Mg8La [I4/mmm], (110) surface, 13.6 Å film | DFT-r2SCAN | surface formation energy 0.81 J m-2
(112̄0)-oriented BaCa₂Mg₂In₂ surface [R3̄m, no. 166], slab thickness = 5.1 Å | DFT-PBEsol | surface formation energy 0.63 J m-2
(010)-oriented La₄CSe₃ surface [P2/c, no. 13], slab thickness = 8.4 Å | DFT-PBEsol | surface formation energy 0.79 J m-2
AuAg5 [P4/mmm], (110) surface, 8.1 Å film | EAM (force field) | surface formation energy 0.99 J m-2